DFT results

compound	space group	case	functional	remark	¹⁷⁷Hf A-tensor eigenvalue of smallest magnitude [MHz]	¹⁷⁷Hf principal hyperfine coupling constant (middle by magnitude) [MHz]	principal component of A(¹⁷⁷Hf) with the largest absolute value [MHz]
HfZrO4	Pc	Si on Hf's site next to Ta on Hf's site, polar orthorhombic phase, Hf and Zr in alternate (001) planes, charge 0, spin 1/2, about C1 symmetry, nucleus: Hf with 7 O at 2.03 to 2.29 Å, 3.74 Å from the atom with the most spin	HSE06	hardly checked against measurements for such a metal; this charge is never the stable one; the isotropic part lacks core polarization	1.38	1.61	2.65
HfO2	Pca21	Si on Hf's site next to a vacancy of O, charge -1, spin 1/2, on the O site with 3 Hf at a mean 2.10 Å, about C1 symmetry, nucleus: Hf with 6 O at 2.00 to 2.29 Å, 3.28 Å from the atom with the most spin	HSE06	the electron may be partly the host's own; the isotropic part lacks core polarization	35.8	37.3	47.9